Calculated properties

Calculations on BaSr3S6 [Imm2] with DFT-PBEsol yield an excess enthalpy over a mechanical mixture of I41md Ba2S3 and I41md Sr2S3 of 12.59 meV/atom.
With DFT-r2SCAN, we obtain for Si substituting for Ga in GaAlPAs [R3m] (1 in 7) a calculated largest E_g near the Fermi energy of 1.626 eV and a calculated energy gap between occupied and unoccupied states of 0.000 eV.
With DFT-r2SCAN, we obtain for a N atom occupying an O lattice site (NO) in OZn (12.5% N) (remark: doubtful) a total spin magnetic moment of the cell of 1 μ_B.
With DFT-PBE, we obtain for the (11-20) facet of C3NTi4 [No. 166] (7.6 Å film) a vacuum work function of 3.70 eV.
Calculations on hcp Mg [No. 194] with DFT (LDA) yield a density of states within about 0.4 eV of the Fermi energy of 0.386 states/eV per atom.
Calculations on a film with its surfaces parallel to the (110) planes of GaSb (about 9 Å thick, with N for the outermost Sb) with DFT (LDA) yield a mean NN distance of 2.168 angstrom, a thickness excluding van der Waals radii of 4.885 angstrom and a nearest-neighbor distance between a substituted site and the rest of the film of 1.891 angstrom.
With DFT-PBEsol, we obtain for Au substituting for Zn in MgZnGe2O6 [R3] (1 in 4) a ΔE_sub of 5.06 eV.
Calculations on the (0001) facet of alpha-quartz O2Si [No. 152] (9.2 Å film) with DFT-r2SCAN yield an ionisation energy of 8.76 eV. Measurements on O2Si (amorphous) find an ionisation energy of 9.4 eV.
Calculations on Sn2Ge3Si3 [Pm] with DFT-PBEsol yield a density of states within about 0.4 eV of the Fermi energy of 0.099 states/eV per atom.
Calculations on a Bi atom occupying a Ge lattice site (BiGe) (next to 6 Li) in Ge2HfLi2Sr [No. 189] (1 in 12) with revTPSS (remark: doubtful: it includes the strain energy of another functional's geometry) yield a ΔE_sub of -0.21 eV.
Calculations on the (0001) facet of Sn [No. 194] (3.8 Å film, hydrogen-capped) with RPBE yield an EA of 4.21 eV.
Calculations on the (100) facet of ordered NiGe0.5Si0.5 [No. 31] (5.1 Å film) with DFT (LDA) yield a vacuum work function of 4.58 eV.
Calculations on the (110) facet of B3 AlP (15.6 Å film) with DFT-HSE06 yield a calculated E_g (direct) of 2.398 eV. In experiments on bulk AlP (F-43m), the smallest direct gap is 3.6 eV (298 K, at zone centre).
Calculations on Ni3Te8V [No. 12] with DFT-HSE06 yield a highest spin magnetic moment among all atomic sites of 1.912 μ_B.
With DFT-PBE, we obtain for Br11Cl4Li16S [No. 1] a lattice parameter along the a axis of 9.413 angstrom, a b-axis length of 9.414 angstrom and a cell length c of 9.414 angstrom.
With AM05, we obtain for a neutral Ge interstitial in Ge2Sb2Te5 [Cm] (36-atom cell, from the pure elements) (remark: doubtful: it includes the strain energy of another functional's geometry) an E_form of -0.10 eV.